Calculated properties

We ran r²SCAN+rVV10 shifted to the HSE06 gap on KTl2NdI6 (R3, #146) and found that its RI (long-wavelength limit) is 2.05, its ε_inf is 4.19, its 589 nm refractive index is 2.15, its optical birefringence (λ → ∞) is 0.039, its refractive-index anisotropy at 589 nm is 0.051 and its Abbe value is 14.
We ran r²SCAN shifted to the HSE06 gap on RbKPtC2 (P3m1, #156) and found that its RI (long-wavelength limit) is 2.52, its ε_inf is 6.35, its 589 nm refractive index is 2.89, its optical birefringence (λ → ∞) is 1.482, its refractive-index anisotropy at 589 nm is 2.331 and its E_onset (direct absorption, α = 1/μm) is 1.73 eV.
We ran r²SCAN shifted to the HSE06 gap on CaCd4F10 (I4/mmm) and found that its RI (long-wavelength limit) is 1.56, its ε_inf is 2.45, its 589 nm refractive index is 1.58, its optical birefringence (λ → ∞) is 0.000, its refractive-index anisotropy at 589 nm is 0.000 and its Abbe value is 70.
We ran r²SCAN shifted to the HSE06 gap on AgZn2InS4 (I-42m, #121) and found that its RI (long-wavelength limit) is 2.38, its ε_inf is 5.67, its 589 nm refractive index is 2.58, its optical birefringence (λ → ∞) is 0.019, its refractive-index anisotropy at 589 nm is 0.012 and its E_onset (direct absorption, α = 1/μm) is 2.22 eV.
When RbTl2PuF6 (P21/c, #14) is calculated with r²SCAN shifted to the HSE06 gap, the RI (long-wavelength limit) is 1.63, the ε_inf is 2.66, the 589 nm refractive index is 1.66, the optical birefringence (λ → ∞) is 0.023, the refractive-index anisotropy at 589 nm is 0.027 and the Abbe value is 33.
We ran r²SCAN+rVV10 shifted to the HSE06 gap on Tl3Dy3PaS8 (R-3m, #166) and found that its RI (long-wavelength limit) is 2.35, its ε_inf is 5.51, its 589 nm refractive index is 2.49, its optical birefringence (λ → ∞) is 0.003, its refractive-index anisotropy at 589 nm is 0.001 and its E_onset (direct absorption, α = 1/μm) is 2.32 eV.
When YPuBr6 (C2, #5) is calculated with r²SCAN+rVV10 shifted to the HSE06 gap, the RI (long-wavelength limit) is 1.78, the ε_inf is 3.16, the 589 nm refractive index is 1.81, the optical birefringence (λ → ∞) is 0.044, the refractive-index anisotropy at 589 nm is 0.050 and the Abbe value is 39.
When Ag8SiS6 (Pna21, #33) is calculated with r²SCAN shifted to the HSE06 gap, the RI (long-wavelength limit) is 2.69, the ε_inf is 7.23, the 589 nm refractive index is 3.01, the optical birefringence (λ → ∞) is 0.043, the refractive-index anisotropy at 589 nm is 0.039 and the E_onset (direct absorption, α = 1/μm) is 1.83 eV.
We ran r²SCAN+U shifted to the HSE06 gap on Ba3Ce2O6 (C2/m, #12) and found that its RI (long-wavelength limit) is 2.21, its ε_inf is 4.91, its 589 nm refractive index is 1.99, its optical birefringence (λ → ∞) is 0.307, its refractive-index anisotropy at 589 nm is 0.188 and its E_onset (direct absorption, α = 1/μm) is 1.24 eV.
When LiTlUS3 (Cmcm, #63) is calculated with r²SCAN shifted to the HSE06 gap, the RI (long-wavelength limit) is 2.36, the ε_inf is 5.55, the 589 nm refractive index is 2.50, the optical birefringence (λ → ∞) is 0.185, the refractive-index anisotropy at 589 nm is 0.261 and the E_onset (direct absorption, α = 1/μm) is 2.51 eV.
We ran r²SCAN+rVV10 shifted to the HSE06 gap on RbReO2F4 (P-421m) and found that its RI (long-wavelength limit) is 1.60, its ε_inf is 2.56, its 589 nm refractive index is 1.63, its optical birefringence (λ → ∞) is 0.013, its refractive-index anisotropy at 589 nm is 0.015 and its Abbe value is 33.
We ran r²SCAN+rVV10 shifted to the HSE06 gap on Ca2SnBr6 (R-3m, #166) and found that its RI (long-wavelength limit) is 1.98, its ε_inf is 3.91, its 589 nm refractive index is 2.06, its optical birefringence (λ → ∞) is 0.045, its refractive-index anisotropy at 589 nm is 0.051 and its Abbe value is 16.
We ran r²SCAN+U+rVV10 shifted to the HSE06 gap on TlPbCoCl5 (C2/c, #15) and found that its RI (long-wavelength limit) is 1.89, its ε_inf is 3.56, its 589 nm refractive index is 1.94, its optical birefringence (λ → ∞) is 0.054, its refractive-index anisotropy at 589 nm is 0.061 and its Abbe value is 24.
When KV4(P4O13)(PO4)(P2O7) (P-1, #2) is calculated with r²SCAN+U shifted to the HSE06 gap, the RI (long-wavelength limit) is 1.69, the ε_inf is 2.86, the 589 nm refractive index is 1.72, the optical birefringence (λ → ∞) is 0.050, the refractive-index anisotropy at 589 nm is 0.060 and the Abbe value is 35.
We ran r²SCAN shifted to the HSE06 gap on Ra3Si6O9N4 (P3, #143) and found that its RI (long-wavelength limit) is 1.76, its ε_inf is 3.09, its 589 nm refractive index is 1.78, its optical birefringence (λ → ∞) is 0.006, its refractive-index anisotropy at 589 nm is 0.007 and its Abbe value is 61.
When V3TeI4Br3 (P1, #1) is calculated with r²SCAN+U+rVV10 shifted to the HSE06 gap, the RI (long-wavelength limit) is 2.54, the ε_inf is 6.47, the 589 nm refractive index is 2.71, the optical birefringence (λ → ∞) is 0.328, the refractive-index anisotropy at 589 nm is 0.940 and the E_onset (direct absorption, α = 1/μm) is 1.58 eV.
When BaCa2VF8 (P2/m, #10) is calculated with r²SCAN+U shifted to the HSE06 gap, the RI (long-wavelength limit) is 1.52, the ε_inf is 2.30, the 589 nm refractive index is 1.53, the optical birefringence (λ → ∞) is 0.014, the refractive-index anisotropy at 589 nm is 0.014 and the Abbe value is 78.
We ran r²SCAN shifted to the HSE06 gap on KLi4AlO4 (P21/c, #14) and found that its RI (long-wavelength limit) is 1.60, its ε_inf is 2.55, its 589 nm refractive index is 1.61, its optical birefringence (λ → ∞) is 0.013, its refractive-index anisotropy at 589 nm is 0.015 and its Abbe value is 53.
We ran r²SCAN+U shifted to the HSE06 gap on Fe9Ti7O24 (P1, #1) and found that its RI (long-wavelength limit) is 2.37, its ε_inf is 5.62, its 589 nm refractive index is 2.28, its optical birefringence (λ → ∞) is 0.171, its refractive-index anisotropy at 589 nm is 0.243 and its E_onset (direct absorption, α = 1/μm) is 1.65 eV.
We ran r²SCAN+rVV10 shifted to the HSE06 gap on C18H16N2O2S2 (P-1, #2) and found that its RI (long-wavelength limit) is 1.88, its ε_inf is 3.53, its 589 nm refractive index is 1.95, its optical birefringence (λ → ∞) is 0.257, its refractive-index anisotropy at 589 nm is 0.289 and its Abbe value is 17.
When C20H24N2O10 (P-1, #2) is calculated with r²SCAN+rVV10 shifted to the HSE06 gap, the RI (long-wavelength limit) is 1.80, the ε_inf is 3.25, the 589 nm refractive index is 1.88, the optical birefringence (λ → ∞) is 0.475, the refractive-index anisotropy at 589 nm is 0.605 and the Abbe value is 12.
We ran r²SCAN+rVV10 shifted to the HSE06 gap on C4H8ClLiO2 (P212121, #19) and found that its RI (long-wavelength limit) is 1.56, its ε_inf is 2.43, its 589 nm refractive index is 1.57, its optical birefringence (λ → ∞) is 0.027, its refractive-index anisotropy at 589 nm is 0.027 and its Abbe value is 66.
When KLi2SbI6 (R-3) is calculated with r²SCAN shifted to the HSE06 gap + spin-orbit coupling, the RI (long-wavelength limit) is 2.21, the ε_inf is 4.87, the 589 nm refractive index is 2.42, the optical birefringence (λ → ∞) is 0.086, the refractive-index anisotropy at 589 nm is 0.132 and the Abbe value is 5.9.
We ran r²SCAN+rVV10 shifted to the HSE06 gap on FrCeSe2 (R-3m, #166) and found that its RI (long-wavelength limit) is 2.09, its ε_inf is 4.38, its 589 nm refractive index is 2.16, its optical birefringence (λ → ∞) is 0.059, its refractive-index anisotropy at 589 nm is 0.069 and its Abbe value is 22.
We ran r²SCAN shifted to the HSE06 gap on PbCl2-type CaF2 and found that its RI (long-wavelength limit) is 1.51, its ε_inf is 2.27, its 589 nm refractive index is 1.51, its optical birefringence (λ → ∞) is 0.004, its refractive-index anisotropy at 589 nm is 0.004 and its Abbe value is 100. In experiments on CaF2 (Fm-3m), the refractive index is 1.43 (mean index) and the size of the birefringence is 0.0025 (evaporated film, from columnar microstructure, optic axis normal to film). In experiments on CaF2 (fluorite, Fm-3m), the electronic permittivity is 2.06 (at optical frequencies).
We ran r²SCAN+rVV10 shifted to the HSE06 gap on ordered WSe1.5S0.5 (P-6m2, #187) and found that its RI (long-wavelength limit) is 3.45, its ε_inf is 11.9, its 589 nm refractive index is 4.28, its optical birefringence (λ → ∞) is 0.690, its refractive-index anisotropy at 589 nm is 1.500 and its E_onset (direct absorption, α = 1/μm) is 1.86 eV.
We ran r²SCAN+U shifted to the HSE06 gap on FeTiF6 (C2, #5) and found that its RI (long-wavelength limit) is 1.67, its ε_inf is 2.79, its 589 nm refractive index is 1.83, its optical birefringence (λ → ∞) is 0.037, its refractive-index anisotropy at 589 nm is 0.088 and its E_onset (direct absorption, α = 1/μm) is 2.32 eV.
When Tl2AgICl4 (P2/m, #10) is calculated with r²SCAN+rVV10 shifted to the HSE06 gap, the RI (long-wavelength limit) is 2.27, the ε_inf is 5.13, the 589 nm refractive index is 2.43, the optical birefringence (λ → ∞) is 0.687, the refractive-index anisotropy at 589 nm is 0.923 and the E_onset (direct absorption, α = 1/μm) is 2.64 eV.
We ran r²SCAN shifted to the HSE06 gap on K2NaTlO3 (P21/c) and found that its RI (long-wavelength limit) is 1.84, its ε_inf is 3.39, its 589 nm refractive index is 1.95, its optical birefringence (λ → ∞) is 0.070, its refractive-index anisotropy at 589 nm is 0.095 and its E_onset (direct absorption, α = 1/μm) is 2.70 eV.
When Li2ZnBr4 (Pnma, #62) is calculated with r²SCAN shifted to the HSE06 gap, the RI (long-wavelength limit) is 1.82, the ε_inf is 3.32, the 589 nm refractive index is 1.86, the optical birefringence (λ → ∞) is 0.031, the refractive-index anisotropy at 589 nm is 0.034 and the Abbe value is 34.
When In(NO3)3·5H2O (C2/c, #15) is calculated with r²SCAN+rVV10 shifted to the HSE06 gap, the RI (long-wavelength limit) is 1.59, the ε_inf is 2.52, the 589 nm refractive index is 1.61, the optical birefringence (λ → ∞) is 0.077, the refractive-index anisotropy at 589 nm is 0.083 and the Abbe value is 47.
When Na3MnF7 (Cm, #8) is calculated with r²SCAN+U shifted to the HSE06 gap, the RI (long-wavelength limit) is 1.49, the ε_inf is 2.23, the 589 nm refractive index is 1.51, the optical birefringence (λ → ∞) is 0.036, the refractive-index anisotropy at 589 nm is 0.039 and the Abbe value is 29.